Calculated properties

compound & symmetry & case & functional & remark & result \\
\hline
Ti,C-codoped wurtzite Al0.67Sc0.33N with 2.08% of the cation sites occupied by Ti and 2.08% of the anion sites by C & - & stress-free, one quasi-random Al31Sc16TiCN47 cell & r²SCAN+rVV10 & - & average effective coordination number of Al 4.0; average bond length of Al 1.909 angstrom; average effective coordination number of Sc 4.0; average bond length of Sc 2.079 angstrom; average effective coordination number of Ti 4.0; average bond length of Ti 1.939 angstrom \\
amorphous indium gallium zinc oxide with an atomic ratio of In:Ga:Zn = 1:3:2 & - & O atom (bonded to 1 In, 1 Ga and 1 Zn; 2.57 Å from the defect) at interstitial H (charge -1; as H on metal; nearest metals Zn at 1.7 Å, Zn at 1.7 Å, Ga at 2.8 Å, Ga at 3.0 Å and Ga at 3.4 Å) & LAK on r²SCAN geometries & such values missed their lab check; a learned potential made the glass; usually not the lowest form at this charge & electric quadrupole coupling constant C_Q of the O-17 nucleus 4.37 MHz \\
gas-phase ion-pair formation e⁻ + AuMe2(PMe3) → AuMe2⁻ + PMe3⁺ + e⁻ & - & - & r²SCAN-D4//ωB97X-D3(BJ) & not checked against measurements & thermochemical threshold Eth(0 K) 6.25 eV \\
Mo-Al compound Mo3Al & #223 & Mo vacancy & r2SCAN meta-GGA & - & point-defect relaxation volume from a 128-site supercell calculation -4.1 Å^3 \\
β-Si3N4(0001) surface bearing 6.0 OH and 6.0 NH per nm², with adsorbed HCOOH & - & coverage 0.67 per nm², intact & r²SCAN+rVV10 & the surface is metastable, as it has a lower form & shortest O-H···O hydrogen bond length, from the adsorbate's H to the acceptor 1.71 angstrom; largest C-O bond length change upon adsorption -0.032 angstrom; largest O-H bond length change upon adsorption 0.023 angstrom; largest C-H bond length change upon adsorption -0.001 angstrom \\
wurtzite-structure (B4) CoO(0001) with 5.7 bridging OH per nm², standing in for the native oxide of cobalt & - & reaction RuCp2 → Ru(C5H5)* + C5H5* (RuCp2 = bis(cyclopentadienyl)ruthenium), 1.40 nm² cell, gas at 10 Pa & transition-state theory on HSE06-D3(BJ)//r²SCAN+rVV10 & r2SCAN+rVV10 missed its lab check on sticking probabilities; a lower path may exist; the product can fall back, so it assumes a further step that takes 1 s; the saddle covers only part of the step; with estimated vibrations & log10 of net reaction events per site per second at 150 °C, disregarding competing reactions -22.6; log10 of net reaction events per site per second at 250 °C, disregarding competing reactions -20.8; log10 of net reaction events per site per second at 350 °C, disregarding competing reactions -19.6; log10 of net reaction events per site per second at 450 °C, disregarding competing reactions -18.7 \\
one F atom replacing one O atom in amorphous Ga-Zn oxide (Ga:Zn atomic ratio 1:2) & - & charge +1, as a fluoride ion, with F bonded to Ga at 1.92 Å, Zn at 2.20 Å, Zn at 2.21 Å & r2SCAN meta-GGA & a learned potential made the glass & harmonic frequency of the defect's highest localized mode with the host clamped 422 cm⁻¹; Bader charge of that F -0.79 e \\
alpha-quartz SiO2 & P3221 & S on O's site next to interstitial H, charge -1 & r2SCAN meta-GGA & such values missed their lab check; the frozen core may make Si's shifts 10 to 20% too large & Si 2p XPS binding energy shift from the pristine host (initial-state approximation, one atom 0.5 Å away from the defect center) -1.80 eV; Si 2p XPS binding energy shift from the pristine host (initial-state approximation, one atom 3.0 Å away from the defect center) -1.05 eV; initial-state Si 2p core-level shift (CLS) in binding energy vs. pristine bulk, mean over 2 atoms 3.1 Å from the defect centre -1.02 eV; Si 2p XPS binding energy shift from the pristine host (initial-state approximation, one atom 3.5 Å away from the defect center) -1.38 eV; Si 2p XPS binding energy shift from the pristine host (initial-state approximation, one atom 4.1 Å away from the defect center) -0.68 eV; Si 2p XPS binding energy shift from the pristine host (initial-state approximation, one atom 4.5 Å away from the defect center) -0.60 eV \\
polar orthorhombic (Pca21) Hf0.5Zr0.5O2 with Ba on 3.12% of the cation sites and compensating vacancies on 1.56% of the O sites & - & (001) film at +1% biaxial strain, one quasi-random Zr16Hf15BaO63 cell, single domain, axis 1 the long one and 3 along the polarization as counted from fluorite & r²SCAN+rVV10 & not checked against measurements & elastic tensor component C11 319 GPa; elastic tensor component C22 356 GPa; elastic tensor component C33 352 GPa; elastic tensor component C23 110 GPa; elastic tensor component C13 91 GPa; elastic tensor component C12 109 GPa \\
the gas-phase reaction WPhF5 → WF5 + Ph & - & - & CCSD(T)//PBE0-D3(BJ) & not checked against measurements & DH_298 (bond dissociation enthalpy) 242.5 kJ mol⁻¹ \\
nickel monoaluminide & #221 & in biaxial tension in (100), equal strains in the plane, free along its normal & r2SCAN meta-GGA & not checked against measurements; in r2SCAN an instability sets in before the peak & theoretical biaxial strength at the first true-stress peak 30.8 GPa; biaxial engineering strain at peak stress 24 %; σ_ideal/M_biaxial 0.160 \\
gallium aluminum nitride (GaAl7N8) & #8 & Fe at an interstitial site, an ordered alloy, in the growth that favours it most, with chemical potentials relative to the elements of -0.09 eV for Fe & r²SCAN with HSE06 band edges & a lower state may be missing; not checked against measurements & defect formation energy ΔHD,q (q = +2, EF = EV) 0.91 eV; defect formation energy ΔHD,q (q = +1, EF = EV) 3.24 eV; defect formation energy ΔHD,q (q = 0, EF = EV) 6.84 eV; defect formation energy ΔHD,q (q = -1, EF = EV) 11.84 eV; defect formation energy ΔHD,q (q = -2, EF = EV) 17.30 eV; formation energy ΔEf with the Fermi level at the center of the bandgap 5.85 eV \\